Simulation summary

| formula | symmetry | case | theory | remark | result |
|---|---|---|---|---|---|
| Sn4Ga2Mn6Y | P6/mmm | Pb substituting for Sn (Pb_Sn) (8-fold site), 1 of 12 replaced | PBEsol+DMFT | - | largest long-lived d-shell local moment in the paramagnetic state 2.399 Bohr magnetons; largest unscreened (instantaneous) d-shell local moment 2.914 Bohr magnetons |
| Al2HgSeTe3 | P1 | neutral Al monovacancy (V_Al) (site 1 of 2), supercell of 35 atoms | HSE06 | doubtful | calculated widest DOS gap near the Fermi level EF 0.950 eV; calculated gap between the highest occupied and lowest unoccupied levels 0.950 eV |
| LaSF (lanthanum sulfofluoride) | P-6m2 | (11-20) surface, 8.2 Å thick film | PBEsol | - | ionisation energy 5.3 eV |
| Mg3N2 (trimagnesium dinitride) | P63/mmc | (10-10) surface, 6.0 Å thick film | r2SCAN | - | ionisation energy 3.4 eV |
| CuNi3(110) surface | P4/mmm | 3.5 Å thick film | r²SCAN+SOC | - | average DOS within approximately ±0.2 eV of the Fermi level 1.188 states/eV per atom; largest on-site spin moment 0.809 Bohr magnetons; maximum absolute site-resolved orbital moment m_orb 0.070 Bohr magnetons |
| MgSrGe3(001) surface | Cmcm | 8.1 Å thick film | HSEsol | - | calculated E_gap 0.0 eV |
| CrTi4Ge3(101) surface | I4/mcm | 8.8 Å thick film | PBEsol | - | surface energy per unit area 2.1 J m⁻² |
| BaYPt2P2 | P-3m1 | (11-20) surface, 6.2 Å film | v2-sregTM | - | vacuum work function 3.7 eV |
| MnFrCl3 | P63/mmc | Bi substituting for Mn (Bi_Mn), 1 of 6 replaced | r2SCAN | - | calculated widest DOS gap near the Fermi level EF 1.348 eV; calculated gap between the highest occupied and lowest unoccupied levels 1.267 eV |
| Sn3Cu4AgNi4 | Cm | Bi substituting for Sn (Bi_Sn) (next to 2 Ag, 6 Cu and 4 Ni), 1 of 9 replaced | optPBE-vdW | - | substitution energy E_sub 0.9 eV |
| Cu2SiSeTe2 | Cmc21 | (010) surface, 3.5 Å film | r2SCAN | - | E_vac − E_CBM 3.7 eV |
| TaS2 (tantalum disulphide) | R-3m | O substituting for S (O_S), 5.56% O substitution | rVV10 | doubtful: a reported test of magnetic order or of stability may not show what is said of it | average DOS within approximately ±0.4 eV of the Fermi level 0.394 states/eV per atom |